When MgNiP (P63/mmc) is calculated with LDA (VWN), the density of electronic states g(E) within roughly 0.2 eV on either side of the Fermi level is 0.542 states/eV per atom.